Computed values

Formula, Case, Method, Remark, Result
amorphous InGaZnO4 of low density (4.75 g/cm³), "In atom (bonded to 5 O at 2.07 to 2.37 Å), defect-free, quenched sample 5", LAK on r²SCAN geometries, "such values missed their lab check, which had only other elements; a learned potential made the glass", indium-115 quadrupolar coupling C_Q 247 MHz
amorphous SiO2 with 4.1 OH/nm², "reaction O-H* + (O)2WCl3* → (O)3WCl2* + HCl (later ligand exchange; following O-H* + WCl5 → O-WCl4* + HCl and then O-H* + O-WCl4* → (O)2WCl3* + HCl; the grafted W is bonded to two O of the surface), periodic surface cell, 1.45 nm²", RPBE//r²SCAN+rVV10, not checked against measurements; may be largely strain; one patch of a glass that a learned potential made, "reaction energy to the separated products 0.77 eV; ΔE_rxn (adsorbed products, before desorption) 0.91 eV; energy required to desorb the gaseous product -0.14 eV"
gas-phase reaction ZnMe2(PMe3) → ZnMe2 + PMe3, -, a collision-limit estimate on ωB97M(2)//PBE0-D3(BJ), not checked against measurements; at the collision or kT/h limit, upper-limit estimate of log10(k∞ / s⁻¹) at T = 200 °C 13.0
parallel vdW bilayer with the lower MoS2 layer on AbA sites and the upper WS2 layer on CaC sites, "stacking read from the bottom up, capitals denote anions, lattice-matched by strain, electrostatically doped in a symmetric double-gate geometry, carrier temperature 300 K, ions clamped", rev-vdW-DF2 with spin-orbit coupling, not checked against measurements, Fel − Fel(AbA BcB) at 3×10¹³ electrons per cm² -0.49 meV per unit cell
"Al0.67Sc0.33N, layered hexagonal, buckling suppressed by constraint, Ga dopant on 16.7% of cation sites", "on a wurtzite-phase (0001) template at -3% epitaxial strain, single quasirandom Al24Sc16Ga8N48 supercell", r²SCAN, the same calculation in HSE06 missed its lab check, theoretical VBM–CBM gap (counting any defect levels) 2.53 eV
dissociative electron capture by gaseous MoF(OH) to give Mo(OH) + F⁻, -, CCSD(T)//ωB97X-D3(BJ), not checked against measurements, thermochemical reaction threshold ΔE(0 K) 2.07 eV
one Mo atom on free-standing monolayer 1H-MoTe2 with one Mo vacancy, -, rev-vdW-DF2 on r²SCAN+rVV10 geometries, not checked against measurements; leaving the opening costs more, through-sheet diffusion barrier from the deepest site 7.39 eV
pseudomorphic Os on Pd(100), -, GGA-PBEsol, the same calculation in r2SCAN+rVV10 missed its lab check on wetting, "formation energy per atom of monolayer 1 relative to the unstrained bulk metal (negative = wetting) 1.49 eV; ΔE per atom for adding monolayer 2 from unstrained bulk metal -0.26 eV; ΔE per atom for adding monolayer 3 from unstrained bulk metal 0.40 eV; excess surface energy of the monolayer-covered substrate over the bare substrate, bulk-metal reference 3.18 J/m^2; Eb(1 ML) = (E_slab + N E_atom − EML/slab)/N 7.97 eV; energy per atom for the first ML to go subsurface, under the outermost substrate layer -1.04 eV"